[r2SCAN+D4] cerium thorium oxide (CeThO₄) (P4/mmm): mass density = 8.65 g/cc
[r2SCAN+rVV10] Y₃H₄Cl₂ (P3̄m1): heat of formation = -1.41 eV per atom
[PET-OMat, harmonic (on a structure that the potential relaxed and DFT didn't)] scandium osmium hydride (ScOsH₃) (Cmcm), element: H: frequency of the softest zone-centre optic mode with a machine-learning interatomic potential (negative when imaginary) = 115 cm-1, highest zone-centre mode wavenumber from an ML force field neglecting LO/TO splitting = 1800 cm-1, lowest cell-doubling zone-boundary phonon frequency (MLIP, imaginary modes shown as negative) = 58 cm-1, imaginary soft-mode frequency from an ML potential (most negative value, 0 if none) = 0 cm-1, phonon ω_max (MLIP) = 1849 cm-1, first moment of the normalised phonon DOS from a machine-learned potential = 692 cm-1
[r2SCAN+rVV10] cadmium diarsenide (I4₁22): mh* along the heaviest direction = 0.63 m_e, splitting between the top two valence bands at the VBM = 0.50 eV, smallest vertical gap to the next band up among states near the conduction band edge = 1.91 eV, closest approach in energy of the top valence band to the next lower band around the VBM = 0.41 eV, averaged effective mass of the heavier carrier type (electron or hole) = 0.44 m_e, contrast in directionality between electrons and holes = 1.8; vs experiment: hole mass = 0.094 m_e (tetragonal, single crystal, longitudinal, cyclotron resonance)
[r2SCAN, for one domain at 0 K] RbNaSiO3 (P21): magnitude of the longitudinal piezoelectric coefficient d33 along c = 0.0 pC/N
[r2SCAN+rVV10] SiN₂H₄ (Cmc2₁): mass density = 1.59 g/cc, signed distance to the hull of all other phases (positive above) = 204 meV per atom, cohesion energy = 3.78 eV per atom
[HSE06+D3] Cs₆OSe₂ (P3̄m1): magnetic moment per atom = 0.00 μ_B/atom
[DFT (r2SCAN)] LiHg2 (P6/mmm): mass density = 10.56 g/cc, cohesion energy = 1.08 eV per atom, DOS at EF = 0.302 per eV per atom
[DFT (r2SCAN)] zirconium trihydride (Pm3̄n): magnetic moment per atom = 0.00 μ_B/atom
[HSE06+D3] α-NaOH (Cmcm): calculated minimum vertical gap between the valence and conduction bands = 5.07 eV, mass density = 2.24 g/cc, signed distance to the hull of all other phases (positive above) = 16 meV per atom; vs experiment: density = 2.03 g/cm³
[DFT (r2SCAN)] intermetallic ThHf₂ (P6/mmm): atomic volume = 26.2 Å3/atom
[DFT-PBEsol] lithium magnesium palladium silicide (Li₃MgPd₂Si₂) (R3m): magnetic moment per atom = 0.00 μ_B/atom
[isotropic Eliashberg theory in r2SCAN] intermetallic Li₂Au₃Sn (P3̄m1): isotropic Eliashberg Tc = 1.6 K
[r2SCAN+U] Sr2CoTaO6 (Fm-3m), temperature: 300: κL along the highest-κ direction at 300 K (r2SCAN, BTE) = 7.42 W/(m·K), worst-direction phonon thermal conductivity kph at 300 K (Boltzmann transport, r2SCAN) = 7.42 W/(m·K), κL,max/κL,min at 300 K (r2SCAN, BTE) = 1.00, isotropic average of the lattice thermal conductivity tensor at 300 K without isotopic disorder (phonon Boltzmann equation, r2SCAN meta-GGA) = 7.44 W/(m·K), average frequency-normalised phonon broadening at 300 K at the r2SCAN level = 1.9 %, mean free path above which phonons carry half of the heat at 300 K (Boltzmann transport, r²SCAN) = 6.8 nm
[r2SCAN+D4] HAsO2 (Pca21): atomic volume = 13.7 Å3/atom
[r2SCAN, from the Fermi surface] tantalum rhodium boride (TaRh₂B₂) (Imm2): ⟨ωp⟩ = 3.41 eV
[r2SCAN, for the best-conducting or the mean polarisation] intermetallic SrPt₂Al₂ (I4/mmm): energy of the first plasmon for the polarisation of highest conductivity or averaged over polarisations = 13.86 eV
[DFT-PBEsol] intermetallic SrHg₂Ga₂ (I4/mmm): atomic volume = 23.4 Å3/atom
[DFT (r2SCAN)] kieserite-type MgSeO4·H2O (C2/c): mass density = 3.18 g/cc, signed distance to the hull of all other phases (positive above) = -22 meV per atom, cohesion energy = 3.99 eV per atom
[DFT (r2SCAN)] filled skutterudite Os₄YbSb₁₂: magnetic moment per atom = 0.00 μ_B/atom
[DFT-PBEsol] nickel cadmium sulfide (Ni₃Cd₂S₂) (R3̄m): phonon-limited electrical resistivity at 300 K in the lowest-resistivity direction = 12.39 μΩ cm, electrical resistivity anisotropy ratio (max/min) = 2.95, phonon contribution to the electrical resistivity at 77 K (Ziman formula) = 2.58 μΩ cm, phonon-limited TCR at 300 K = 0.37 % per K, Drude transport lifetime τtr at T = 300 K = 22.0 fs, unscreened plasma energy ħω_p calculated with the PBEsol functional = 3.74 eV
[DFT-PBEsol] protactinium sulfide (PaS) (Fm3̄m): resistivity ρ at 300 K = 11.0 μΩ cm
[DFT-PBEsol] strontium copper chloride (Sr₂Cu₂Cl) (P6̄m2): resistivity ρ at 300 K = 17.4 μΩ cm
[PBEsol, fully quasi-harmonic] ordered Y₂Se₁.₅S₁.₅ (R32): fully quasi-harmonic average linear thermal expansivity at 300 K using the PBEsol functional = 6.3 ppm/K